compound & space group & case & method & remark & result \\
\hline
substitutional Ag on Ti sites at the (011) twin boundary in C54 TiSi2 & - & areal solute density 0.88 atoms/nm², lattice parameters ordered a < b < c & PBEsol + Landauer transport & the same calculation in r2SCAN missed its lab check on pure metals' clean boundaries; may not be converged & increase in resistance-area product over the clean boundary 0.476 fΩ m²; resistance–area product (RA) 1.26 fΩ m²; ⟨R⟩, average electron reflection probability 43.5 %; Landauer conductance per unit area 0.3455 ×10¹⁵ S/m² \\
amorphous indium zinc oxide with an atomic In:Zn ratio of 1:1 & - & O atom (bonded to 2 In and 2 Zn at 1.95 to 2.21 Å), pristine, quenched model 1 & LAK on r²SCAN geometries & such values missed their lab check; a learned potential made the glass & electric quadrupole coupling constant C_Q of the O-17 nucleus 1.13 MHz \\
one Ta atom on free-standing monolayer 1T-PtS2 with one S vacancy in the upper face & - & at the transition state for passing through & r²SCAN+rVV10 & - & z − z_mid, with z_mid the mid-plane of the sheet -2.08 Å; net atomic charge of Ta from Bader analysis 1.50 e; Ta magnetic moment (Hirshfeld) 1.36 Bohr magnetons; net magnetic moment (spin) 5 Bohr magnetons; shortest tantalum–sulfur distance 2.26 Å; shortest tantalum–platinum distance 2.84 Å \\
BaTiO3 (perovskite, 8 f.u. cell, 7 Sn in place of Ti) & - & 1 SQS cell, stress = 0 & DFT-PBEsol & not checked against measurements & formation energy relative to 0.125 perovskite BaTiO3 + 0.875 perovskite BaSnO3 -0.7 meV per formula unit \\
polar orthorhombic (Pca21) Hf0.5Zr0.5O2 with Ce on 6.25% of the cation sites & - & (111) film at -3% biaxial strain, one quasi-random Hf15Zr15Ce2O64 cell & DFT-PBEsol & not checked against measurements & a-axis lattice constant 5.184 Å; lattice constant b 5.019 Å; c-axis lattice parameter 5.050 Å \\
amorphous indium zinc oxide with an atomic In:Zn ratio of 1:2 & - & Zn atom (neighbours O at 1.91, 1.97 and 2.00 Å; H at 1.64 Å; nearest metal Zn at 2.72 Å; 1.64 Å from the defect) at an O vacancy holding one H (charge 0; as H on metal; the missing O was bonded to 1 In and 3 Zn; nearest metals Zn at 2.0 Å, Zn at 2.2 Å, Zn at 2.3 Å, In at 2.4 Å and Zn at 2.7 Å) & DFT (r2SCAN) & not checked against measurements; a learned potential made the glass; it may ionize in a larger cell; the isotropic part lacks core polarization; this form is never the stable one in HSE06 & contact hyperfine coupling to the Zn-67 nucleus 12.6 MHz; ⁶⁷Zn hyperfine principal value (smallest in magnitude) 11.3 MHz; ⁶⁷Zn hyperfine tensor eigenvalue of second-largest magnitude 11.7 MHz; largest-magnitude ⁶⁷Zn A-tensor principal component 14.9 MHz \\
amorphous In-Zn oxide (In:Zn = 1:3) & - & O atom (of a hydroxyl; neighbours Zn at 2.05 Å (which has 4 O), Zn at 2.06 Å (4 O), Zn at 2.08 Å (5 O); H at 0.985 Å; 0.98 Å from the defect) at interstitial H (charge +1; as a hydroxyl; nearest metals Zn at 2.5 Å, Zn at 2.5 Å, Zn at 2.6 Å, Zn at 2.6 Å and Zn at 2.6 Å) & r²SCAN ΔSCF & a learned potential made the glass; includes a lasting rearrangement of the glass; without the cell's charged background, about 0.2 eV higher per unit of positive charge & O 1s binding energy relative to the average for oxygen in the defect-free film 1.39 eV \\
cubic GaSb & F-43m, no. 216 & substitutional P solute on the Sb site at a coherent (111) twin boundary, ortho-twin, in the 0 charge state & PBEsol on r²SCAN geometries & not checked against measurements & segregation energy at the site closest to the fault plane (negative = bound) 0.018 eV; segregation energy at the lowest-energy site near the fault (negative = bound) 0.000 eV \\
wurtzite ZnO with Mg on 8.33% of the cation sites & - & stress-free, one quasi-random Zn44Mg4O48 cell, uniform polarization reversal through the layered hexagonal structure & HSE06 on r²SCAN+rVV10 geometries & - & calculated E_gap (at the transition state) 2.84 eV \\
α-cristobalite SiO2(101) with single silanols (one OH per surface Si) at 4.9 per nm² & - & reaction O-Zr(C5H5)(NMe2)2* + O3 → O-Zr(C5H5)(NMe2)(NMeCH2-OOOH)* (oxidant's insertion; following O-H* + ZrCp(NMe2)3 → O-Zr(C5H5)(NMe2)2* + HNMe2; the grafted Zr is bonded to one O of the surface), surface supercell of 1.63 nm² & r²SCAN+rVV10 & - & ZPE correction to the apparent activation barrier, measured from the separated reactants -0.07 eV; change in the product's energy relative to the separated reactants on including ZPE 0.11 eV \\
aqueous-phase water attack that cleaves the Si-C bond of a low-k carbon-doped oxide model (the Si(OSiH3)3-CH3 cluster) & - & associative pathway in pure water, 3 extra explicit H2O & LC-ωPBE-D3(BJ)/SMD//B3LYP-D4 & this method missed its lab check & ΔG_RC relative to isolated reactants (T = 25 °C) 28.9 kJ/mol; first transition-state Gibbs energy referenced to infinitely separated reactants (silicon–oxygen bond formation and 2 hydrogen transfers, 25 °C) 114.4 kJ/mol; relative free energy of TS2 at 25 °C (Si-C cleavage and H transfer, separated reactants taken as zero) 205.0 kJ/mol; relative free energy of the product complex (PC) at 25 °C, with the sum of the isolated reactants set to zero -64.4 kJ/mol \\
ion-pair production in the gas phase (e + CoHF2 → CoF2⁺ + H⁻ + e) & - & - & PBE0-D3(BJ)//ωB97X-D3(BJ) & not checked against measurements & thermodynamic energy threshold E_thr at 0 K 11.61 eV \\
clean Si(001)-2×1 with rebonded SB steps & - & reaction SiH3Cl(g) → SiH2Cl* + H* (dissociative adsorption) at two neighbouring rebonded atoms at a step's foot (bare Si and bare Si), 4.73 nm² cell & HSE06-D3(BJ)//r²SCAN+rVV10 & r2SCAN+rVV10 missed its lab check on barriers; the steps were kept buckled, though a level form with spins is lower in some methods & E_a from the adsorbed state 0.11 eV; transition-state energy relative to the separated reactants -0.51 eV; energetic span δE, max(E_j − E_i) with state j after state i 0.11 eV \\
exit-channel complex of the gas-phase Al(C2H5)3 + AlH3 → AlH(C2H5)2 + AlH2(C2H5) ligand exchange & - & spin-zero state & ωB97X-D3(BJ) & - & Al–C distance (bond formed in the reaction) 1.95 Å; Al–C Mayer BO (bond made in the reaction) 1.06 \\
second transition state in the aqueous cleavage of the B-O bond of BF2-OSi(OH)3 (a cluster model of borosilicate glass) by HF with H3O⁺ & - & 3 further explicit waters, etchant at 1 mol/L, its parts already together, associative path; at this point: H transfer & B3LYP-D4/C-PCM & - & length of the B–O bond to the leaving group 1.495 Å; magnitude of the unstable-mode frequency 454 cm⁻¹ \\
loss of one Br atom from adsorbed SiBr2(CH3)2 to the Mo(110) surface, leaving SiBr(CH3)2* and Br* & - & - & harmonic transition-state theory on RPBE//rev-vdW-DF2 & the barrier may be too low, as DFT didn't follow the whole path & log10 of the reverse rate coefficient in s⁻¹ per surface site at 300 °C, for unit coverages of the reacting species 10.4; log10 of the reaction probability per gas-surface collision at 300 °C -8.4 \\